Calculations on Li4CoTeO6 (C2) with r2SCAN meta-GGA yield a magnetization M of 0.25 μB/atom.
With DFT (PBE), we obtain for Pb2Rh2O5 (P4/mmm) a magnetization M of 0.19 μB/atom.